{"formula": "cubic ordered In0.25Al0.75P", "sg": "P-43m", "case": "Pt_Al defect, ordered phase of the alloy", "xc": "r²SCAN", "shortest Pt–P bond length, q = -2 [Å]": 2.36, "distance of the Pt atom from the lattice site, charge -2 [Å]": 0.02}